ordered Cd₀.₇₅Zn₀.₂₅Se₀.₂₅S₀.₂₅Te₀.₅ in No. 8
functional: Stillinger-Weber (force field)
S-wave velocity of the polycrystalline material: 2.165 km s⁻¹
Debye temperature from elastic constants: 235.3 K

MgSiO₃ in No. 12
functional: PBE
S-wave velocity of the polycrystalline material: 4.961 km s⁻¹
Debye temperature from elastic constants: 750.8 K
measured: MgSiO3 (enstatite, Pbca): Debye temperature 731 K (from elastic constants, from room-temperature mean sound velocity); MgSiO3 (perovskite, Pnma): transverse speed of sound 6.69 km/s (298 K)

Sr₆N₂BiSb in No. 225
functional: PBE
S-wave velocity of the polycrystalline material: 2.703 km s⁻¹
Debye temperature from elastic constants: 289.3 K

SnSiGeO₆ in No. 1
functional: rigid-ion Morse (force field)
S-wave velocity of the polycrystalline material: 1.907 km s⁻¹
Debye temperature from elastic constants: 245.9 K

Cu₂Ag₂RhCo₃ in No. 1
functional: MACE-MPA-0 (machine-learned potential)
S-wave velocity of the polycrystalline material: 2.206 km s⁻¹
Debye temperature from elastic constants: 310.1 K

Al₂InLuO₆ in No. 146
functional: PBEsol
S-wave velocity of the polycrystalline material: 3.724 km s⁻¹
Debye temperature from elastic constants: 569.4 K

GaInScN₃ in No. 11
functional: PBE
S-wave velocity of the polycrystalline material: 3.814 km s⁻¹
Debye temperature from elastic constants: 560.8 K

Sn4SeSO6 in R3m
functional: MACE-MPA-0 (machine-learned potential)
S-wave velocity of the polycrystalline material: 2.552 km s⁻¹
Debye temperature from elastic constants: 326.9 K

Al3Co in Pm-3m
functional: PBEsol
S-wave velocity of the polycrystalline material: 3.953 km s⁻¹
Debye temperature from elastic constants: 552.9 K
highest Γ-point phonon frequency of the simulation cell: 408.6 cm-1

HgCdZn₄S₆ in No. 6
functional: Stillinger-Weber (force field)
S-wave velocity of the polycrystalline material: 2.530 km s⁻¹
Debye temperature from elastic constants: 303.8 K

Zr₄O₄Te₃S in No. 146
functional: MACE-MPA-0 (machine-learned potential)
S-wave velocity of the polycrystalline material: 2.189 km s⁻¹
Debye temperature from elastic constants: 283.9 K

Ag10P2S8ICl3 in Cm
functional: PET-MAD-S 1.6 (machine-learned potential)
S-wave velocity of the polycrystalline material: 1.387 km s⁻¹
Debye temperature from elastic constants: 166.6 K

ordered Cd₀.₂₅Hg₀.₇₅Se₀.₂₅S₀.₂₅Te₀.₅ in No. 8
functional: Stillinger-Weber (force field)
S-wave velocity of the polycrystalline material: 1.570 km s⁻¹
Debye temperature from elastic constants: 168.8 K

ordered Mg₀.₅Cd₀.₅GeAs₂ in No. 82
functional: LDA
S-wave velocity of the polycrystalline material: 2.347 km s⁻¹
Debye temperature from elastic constants: 268.7 K

SnRbCsCl₆ in No. 216
functional: PBEsol
S-wave velocity of the polycrystalline material: 1.370 km s⁻¹
Debye temperature from elastic constants: 146.4 K

In2GaAlN4 in Pm
functional: GFN1-xTB (tight binding)
S-wave velocity of the polycrystalline material: 2.603 km s⁻¹
Debye temperature from elastic constants: 354.0 K